{"compound": "the reaction CH3NC(CH3)(O)NCH3* → CH3NC(CH3)O* + CH3N* on Ru(10-15)", "method": "harmonic transition-state theory on RPBE//rev-vdW-DF2", "base-10 logarithm of the forward reaction rate constant in s⁻¹ at 200 °C": 13.0, "base-10 logarithm of the forward reaction rate constant in s⁻¹ at 300 °C": 13.1, "base-10 logarithm of the forward reaction rate constant in s⁻¹ at 400 °C": 13.1, "log₁₀(k_−1/s⁻¹), reverse step, per site with θ = 1 for each reacting adsorbate, T = 300 °C": -10.9}